First-principles data

Calculations on rearranged bare-surface C54-TiSi₂(001) with 5.1 F atoms per nm² adsorbed (1.57 nm² cell) with r2SCAN+rVV10 (remark: a rebuilt layer, which a real surface needn't reach; from a provisional projection) yield a mean F-Ti ICOHP (added F bonded to 1 Ti) of -6.11 eV and a mean F-Ti bond order ICOBI (added F bonded to 1 Ti) of 0.86.